Q: What does r2SCAN+U give for orthorhombic BiCu$_2$O$_2$(PO$_4$) (space group Pnma, No. 62)?
A: The ⟨V$_{Bader}$⟩(Bi) is 18.9 Å^3, the ⟨V$_{Bader}$⟩(Cu) is 9.9 Å^3, the ⟨V$_{Bader}$⟩(P) is 2.8 Å^3 and the ⟨V$_{Bader}$⟩(O) is 13.0 Å^3.

Q: What does r2SCAN give for monoclinic Pr$_2$Mo$_2$C$_3$ (space group P2$_1$/c, No. 14)?
A: The ⟨V$_{Bader}$⟩(Pr) is 20.0 Å^3, the ⟨V$_{Bader}$⟩(Mo) is 15.5 Å^3 and the ⟨V$_{Bader}$⟩(C) is 13.9 Å^3.

Q: What does r2SCAN give for tetragonal Y$_3$Fe$_2$ (space group P4/mbm, No. 127)?
A: The ⟨V$_{Bader}$⟩(Y) is 20.5 Å^3 and the ⟨V$_{Bader}$⟩(Fe) is 29.2 Å^3.

Task: estimate the r2SCAN+rVV10 result for Fe2TeSe (space group P4mm).
Answer: ⟨V$_{Bader}$⟩(Fe) 13.1 Å^3, ⟨V$_{Bader}$⟩(Te) 35.9 Å^3 and ⟨V$_{Bader}$⟩(Se) 29.1 Å^3

Task: estimate the r2SCAN result for tetragonal NbRuRhGe (space group I$\bar{4}$m2, No. 119).
Answer: ⟨V$_{Bader}$⟩(Nb) 12.4 Å^3, ⟨V$_{Bader}$⟩(Ru) 16.3 Å^3, ⟨V$_{Bader}$⟩(Rh) 16.1 Å^3 and ⟨V$_{Bader}$⟩(Ge) 14.2 Å^3

Q: What does r2SCAN give for cubic K$_6$Na$_{15}$Tl$_{18}$H (space group Pm$\bar{3}$, No. 200)?
A: The ⟨V$_{Bader}$⟩(K) is 25.5 Å^3, the ⟨V$_{Bader}$⟩(Na) is 12.4 Å^3, the ⟨V$_{Bader}$⟩(Tl) is 48.3 Å^3 and the ⟨V$_{Bader}$⟩(H) is 5.6 Å^3.

Q: What does r2SCAN give for orthorhombic LaRhGa$_3$ (space group Cmcm, No. 63)?
A: The ⟨V$_{Bader}$⟩(La) is 21.9 Å^3, the ⟨V$_{Bader}$⟩(Rh) is 21.8 Å^3 and the ⟨V$_{Bader}$⟩(Ga) is 17.9 Å^3.

Q: What does r2SCAN+rVV10 give for Y5Sb2Te2 (space group Cmce)?
A: The ⟨V$_{Bader}$⟩(Y) is 18.3 Å^3, the ⟨V$_{Bader}$⟩(Sb) is 37.5 Å^3 and the ⟨V$_{Bader}$⟩(Te) is 41.3 Å^3.

Q: What does r2SCAN give for orthorhombic K$_2$Co$_3$S$_4$ (space group Fddd, No. 70)?
A: The ⟨V$_{Bader}$⟩(K) is 20.7 Å^3, the ⟨V$_{Bader}$⟩(Co) is 13.4 Å^3 and the ⟨V$_{Bader}$⟩(S) is 25.7 Å^3.

Q: What does r2SCAN give for rhombohedral RbZn$_3$(CO$_3$)$_4$ (space group R32, No. 155)?
A: The ⟨V$_{Bader}$⟩(Rb) is 20.5 Å^3, the ⟨V$_{Bader}$⟩(Zn) is 9.0 Å^3, the ⟨V$_{Bader}$⟩(C) is 3.1 Å^3 and the ⟨V$_{Bader}$⟩(O) is 13.4 Å^3.

Task: estimate the r2SCAN+rVV10 result for rhombohedral Cs$_3$Zr$_7$BCl$_{20}$ (space group R$\bar{3}$c, No. 167).
Answer: ⟨V$_{Bader}$⟩(Cs) 35.6 Å^3, ⟨V$_{Bader}$⟩(Zr) 13.3 Å^3, ⟨V$_{Bader}$⟩(B) 16.3 Å^3 and ⟨V$_{Bader}$⟩(Cl) 29.3 Å^3

Task: estimate the r2SCAN+rVV10 result for Cs2TlI3 (space group Immm).
Answer: ⟨V$_{Bader}$⟩(Cs) 41.4 Å^3, ⟨V$_{Bader}$⟩(Tl) 36.7 Å^3 and ⟨V$_{Bader}$⟩(I) 59.7 Å^3

Q: What does r2SCAN give for monoclinic Ba$_3$Pt$_2$Zn$_4$ (space group C2/m, No. 12)?
A: The ⟨V$_{Bader}$⟩(Ba) is 27.9 Å^3, the ⟨V$_{Bader}$⟩(Pt) is 32.6 Å^3 and the ⟨V$_{Bader}$⟩(Zn) is 23.0 Å^3.

Task: estimate the r2SCAN result for monoclinic TiMn$_4$Ga (space group C2/m, No. 12).
Answer: ⟨V$_{Bader}$⟩(Ti) 11.3 Å^3, ⟨V$_{Bader}$⟩(Mn) 14.7 Å^3 and ⟨V$_{Bader}$⟩(Ga) 17.4 Å^3

Q: What does r2SCAN+U give for tetragonal FeTiTaO$_6$ (space group P4$_2$nm, No. 102)?
A: The ⟨V$_{Bader}$⟩(Fe) is 7.6 Å^3, the ⟨V$_{Bader}$⟩(Ti) is 6.8 Å^3, the ⟨V$_{Bader}$⟩(Ta) is 8.9 Å^3 and the ⟨V$_{Bader}$⟩(O) is 12.5 Å^3.

Task: estimate the r2SCAN result for hexagonal Ti$_4$GaSbN$_2$ (space group P$\bar{6}$m2, No. 187).
Answer: ⟨V$_{Bader}$⟩(Ti) 9.8 Å^3, ⟨V$_{Bader}$⟩(Ga) 22.4 Å^3, ⟨V$_{Bader}$⟩(Sb) 24.4 Å^3 and ⟨V$_{Bader}$⟩(N) 12.0 Å^3

Task: estimate the r2SCAN result for hexagonal NbV$_6$Sn$_6$ (space group P6/mmm, No. 191).
Answer: ⟨V$_{Bader}$⟩(Nb) 18.1 Å^3, ⟨V$_{Bader}$⟩(V) 12.4 Å^3 and ⟨V$_{Bader}$⟩(Sn) 23.8 Å^3

Q: What does r2SCAN give for orthorhombic Y$_6$Ru$_5$Pd (space group Immm, No. 71)?
A: The ⟨V$_{Bader}$⟩(Y) is 14.5 Å^3, the ⟨V$_{Bader}$⟩(Ru) is 25.2 Å^3 and the ⟨V$_{Bader}$⟩(Pd) is 24.6 Å^3.

Task: estimate the r2SCAN result for La4Ag3Au2 (space group P-3m1).
Answer: ⟨V$_{Bader}$⟩(La) 23.6 Å^3, ⟨V$_{Bader}$⟩(Ag) 25.9 Å^3 and ⟨V$_{Bader}$⟩(Au) 30.3 Å^3

Q: What does r2SCAN+rVV10 give for Al3Te3I (space group Pnma)?
A: The ⟨V$_{Bader}$⟩(Al) is 10.1 Å^3, the ⟨V$_{Bader}$⟩(Te) is 48.3 Å^3 and the ⟨V$_{Bader}$⟩(I) is 50.4 Å^3.

Task: estimate the r2SCAN+rVV10 result for monoclinic Rb$_3$ThPu$_2$S$_6$ (space group C2/m, No. 12).
Answer: ⟨V$_{Bader}$⟩(Rb) 27.9 Å^3, ⟨V$_{Bader}$⟩(Th) 21.4 Å^3, ⟨V$_{Bader}$⟩(Pu) 21.9 Å^3 and ⟨V$_{Bader}$⟩(S) 32.8 Å^3

Task: estimate the r2SCAN result for cubic Sc$_4$RhAl (space group F$\bar{4}$3m, No. 216).
Answer: ⟨V$_{Bader}$⟩(Sc) 14.8 Å^3, ⟨V$_{Bader}$⟩(Rh) 33.8 Å^3 and ⟨V$_{Bader}$⟩(Al) 30.4 Å^3

Q: What does r2SCAN+rVV10 give for monoclinic C$_4$H$_8$CdO$_6$ (space group P2$_1$/c, No. 14)?
A: The ⟨V$_{Bader}$⟩(Cd) is 15.0 Å^3, the ⟨V$_{Bader}$⟩(H) is 4.0 Å^3, the ⟨V$_{Bader}$⟩(C) is 6.7 Å^3 and the ⟨V$_{Bader}$⟩(O) is 17.0 Å^3.

Q: What does r2SCAN give for MnPtZn (space group Imm2)?
A: The ⟨V$_{Bader}$⟩(Mn) is 11.1 Å^3, the ⟨V$_{Bader}$⟩(Pt) is 20.1 Å^3 and the ⟨V$_{Bader}$⟩(Zn) is 12.2 Å^3.